Task: estimate the DFT (PBEsol) result for CsLu2CAs (P4mm).
Answer: electron effective mass 1.64 m_e

Q: What does DFT (PBEsol) give for Pb$_{4}$Zr$_{2}$Sb$_{2}$O$_{13}$ (Imm2, orthorhombic) ([100] axis strained uniaxially by -1.2%)?
A: The electron effective mass is 0.35 m_e.

Task: estimate the DFT (r2SCAN) result for HfP$_{2}$S$_{6}$ (Fdd2, orthorhombic) (remark: doubtful).
Answer: electron effective mass 1.89 m_e

Q: What does DFT (PBE) give for Mg$_{2}$Zn$_{3}$S$_{4}$Se (R3m, rhombohedral) (+4.5% biaxial (0001) strain at constant perpendicular cell length)?
A: The electron effective mass is 0.17 m_e.

Q: What does revTPSS give for Pb$_{2}$HfSnO$_{6}$ (lead hafnium tin oxide) (P4/mmm, tetragonal)?
A: The electron effective mass is 0.27 m_e.

Q: What does revPBE+D3(BJ) give for Ga$_{2}$AlBAs$_{4}$ (Pm, monoclinic) (+1.5% axial strain along [100] at fixed cross-section)?
A: The electron effective mass is 0.19 m_e.

Task: estimate the DFT (PBEsol) result for Cs$_{2}$NaLaCl$_{6}$ (cesium sodium lanthanum chloride) (P4/mmm, tetragonal) (under 2 GPa pressure).
Answer: electron effective mass 1.51 m_e

Q: What does DFT (PBEsol) give for SrSc2ZrO6 (R32)?
A: The electron effective mass is 0.69 m_e.